First-principles data

Compound; Symmetry; System; Method; Work function Φ [eV]
sudburyite (PdSb); P63/mmc; (10-10) surface, 10.7 Å film; DFT-PBE; 4.55
monoclinic HfTiGeSi3(100); C2; 4.3 Å film; DFT-r2SCAN; 4.25